DFT-PBEsol gives InAlN2 in Pna21 a calculated smallest direct gap of 1.595 eV. Measurements on Al0.5In0.5N (alloy, wurtzite, P63mc) find an optical gap of 2.56 eV (film, sputtered on sapphire, degenerate n-type 10^20-10^21 cm-3, Burstein-Moss shifted).
rev-vdW-DF2 gives ordered Ge0.25Si0.75O2 in Immm (+3% biaxial strain in the (010) plane) a CBM effective mass of 0.38 m_e.
PET-OMat-S (machine-learned potential) gives Mn2Te3 in R-3 a mean atomic volume of 25.7 Å^3/atom.
hybrid DFT (HSE06) gives ordered InP0.875As0.125 in Fmm2 a calculated band-gap energy of 1.34 eV.